baddeleyite-type HfO2, Cd_Hf center, net spin 1 μB at charge +1 and 0 μB at charge 0 by HISS (remark: the same atoms are lower as another defect; such values missed their lab check) => spectral width of the emission at T = 0 K (e⁻ capture, initial q = +1) 0.55 eV